Nb5O11 in P-4m2, tetragonal | r2SCAN | formation energy: -2.8 eV/atom
Tl2FeVS4 in P4_222, tetragonal | a study of an altermagnet's splitting in HSE06 (with r2SCAN's k-mesh correction) (remark: from a coarse k-mesh) | mean altermagnetic splitting in HSE06: 0.094 eV
RbCr2SbO6 in Cmcm, orthorhombic | r2SCAN+U | volume: 16 Å³/atom
Mo2O5 in C2/c, monoclinic | r2SCAN+U | largest altermagnetic splitting: 0.87 eV | mean altermagnetic splitting: 0.276 eV | lead of the best altermagnetic order over the best other: 2.0 meV per magnetic atom
Sr2FeO2(BO3) in P-421m | r2SCAN+U | density: 4.72 g/cm³ | energy above competing phases: 52 meV/atom
Li2HfS3 in C2/m | PBE | volume: 18 Å³/atom
MnZrSe3 in Fddd, orthorhombic | the learned potential PET-OMATPES, at its own relaxed structure and not DFT's | volume in a learned potential, at its own relaxed structure: 24.10 Å³ per atom | formation energy in a learned potential, at its own relaxed structures: -1.300 eV per atom | energy above rivals in a learned potential, at its own relaxed structures: 27 meV per atom
Ni2Te3O8 in C2/c, monoclinic | r2SCAN+rVV10 | largest atomic moment: 1.63 μB | magnetisation: 0.00 T | lead of parallel spins over the best other order: -8 meV per magnetic atom
K2TiS3 in Cmc2_1, orthorhombic | PBE | volume: 27 Å³/atom
MgTaO2N in Cc, monoclinic | HSE06 | magnetic moment: 0.0 μB/atom
LaZrSiH in P4/nmm, tetragonal | r2SCAN | volume: 20 Å³/atom
Cs3RbPdI2 in R-3m, rhombohedral | PBE | computed band gap: 0.9 eV
KTlAlF5 in P-6m2, hexagonal | r2SCAN | density: 4.44 g/cm³ | cohesive energy: 4.53 eV/atom
Ti4V3C2N5 in R-3m, rhombohedral | r2SCAN | computed band gap: 0.0 eV
Cu2MgTe2 in R-3m, rhombohedral | r2SCAN+rVV10 | density: 6.08 g/cm³ | cohesive energy: 3.33 eV/atom
KOsO3 in Fd-3m, cubic | a test of r2SCAN+rVV10's magnetic order (no splitting calculated) | mean altermagnetic splitting in HSE06: 0.000 eV